Computed values

## BiAlPAs (R3m)
r2SCAN results
remark: without LO-TO splitting
highest zone-center phonon frequency: 393 cm⁻¹